{"formula": "Zn7CdS6Te2", "sg": "No. 8", "case": "neutral S-site vacancy (VS) (site 4 of 4), 32-atom cell", "xc": "HSE06 hybrid DFT", "computed maximum gap around the Fermi energy [eV]": 2.106, "computed highest occupied to lowest unoccupied eigenvalue gap [eV]": 2.106}
{"formula": "Cs3F2Cl", "sg": "No. 164", "xc": "TM", "me* [m₀]": 0.43}
{"formula": "CdO", "sg": "P63/mmc", "case": "(0001) surface, 4.7 Å film", "xc": "HSE06 hybrid DFT", "computed energy band gap [eV]": 1.84, "observed": "bulk CdO (Fm-3m): optical gap = 2.3 eV (direct)"}
{"formula": "TaTi2ZrN4", "sg": "No. 10", "case": "C incorporated on the N sublattice (CN) (next to 2 Ta, 3 Ti and 1 Zr), 1 in 16", "xc": "SevenNet-0 (machine-learned potential)", "substitutional energy [eV]": 1.05}
{"formula": "Mg3Ge2", "sg": "P43212", "xc": "DFT (PBEsol)", "minimum optical phonon frequency ω_min at the Γ point (imaginary modes negative) [cm⁻¹]": 49.71}
{"formula": "β-mercury(II) sulfide", "case": "vanadium incorporated on the Hg sublattice, 1 in 27", "xc": "PBEsol+DMFT", "maximum long-time d-shell magnetic moment in the paramagnetic phase [Bohr magnetons]": 2.204, "largest instantaneous d-shell magnetic moment [Bohr magnetons]": 2.497}
{"formula": "Hg3SSe2", "sg": "Cc", "xc": "PET-OMAD-S (machine-learned potential)", "volume [Å³/atom]": 27.6}
{"formula": "Li2Ti3O7", "sg": "P21/m", "case": "In substituting for Ti (site 3 of 3), 1 in 12", "xc": "HSE06 hybrid DFT", "computed maximum gap around the Fermi energy [eV]": 2.550, "computed highest occupied to lowest unoccupied eigenvalue gap [eV]": 2.101, "net spin magnetization integrated over the cell [Bohr magnetons]": 1, "largest local magnetic moment (spin contribution) [Bohr magnetons]": 0.769}
{"formula": "MoV2Si2", "sg": "No. 127", "xc": "HISS", "volume [Å³/atom]": 13.0}
{"formula": "Si2CGe", "sg": "No. 5", "xc": "HSE06 hybrid DFT", "computed minimum direct band gap [eV]": 0.719}
{"formula": "Sn2SiGe3", "sg": "No. 1", "case": "neutral Sn-site vacancy (VSn) (next to 3 Ge and 1 Sn), 24-atom cell", "xc": "r2SCAN meta-GGA", "average outward displacement of the defect's nearest neighbors [Å]": -0.239, "largest atomic shift in the host crystal [Å]": 0.565}
{"formula": "AlFeMnTi", "sg": "No. 216", "xc": "DFT (PBEsol)", "remark": "without LO-TO splitting", "ω_max(Γ) [cm⁻¹]": 360}